crystal	case	method	remark	¹⁷O NMR quadrupolar coupling parameter C_Q [MHz]
amorphous In-Ga-O with In:Ga = 1:2	O atom (bonded to 3 Ga; 2.87 Å from the defect) at an O vacancy holding one H (charge -1; as H on metal; the missing O was bonded to 3 Ga; nearest metals Ga at 2.0 Å, Ga at 2.0 Å, Ga at 2.6 Å, In at 3.2 Å and Ga at 3.3 Å)	HSE06 on r²SCAN geometries	such values missed their lab check; a learned potential made the glass; metals trap two of the electrons, and in HSE06 such forms are almost never as stable as charge +1	6.05
amorphous In-Zn-O with In:Zn = 2:1	O atom (bonded to 3 In at 2.07 to 2.18 Å), melt-quench model no. 6, without defects	LAK on r²SCAN geometries	such values missed their lab check; a learned potential made the glass	1.53